DFT results

According to DFT (PBEsol), a (0 1 0)-oriented surface of AuCdCs2O [P21/m, monoclinic] (thickness t = 4.9 Å) has an electron affinity (EA) of 1.71 eV.

According to hybrid DFT (HSE06), a (1 0 0)-oriented surface of Co2Sc2Zn [Immm, orthorhombic] (thickness t = 9.8 Å) has a work function of 3.84 eV.